Computed values

Within r²SCAN, Au3Co2Ta3 [P4/mmm] is found to have a cell volume per atom of 15.9 Å³ per atom. CdMg7O32S7Te [P1] was studied in r2SCAN0, where its cell volume per atom equals 11.4 Å³ per atom.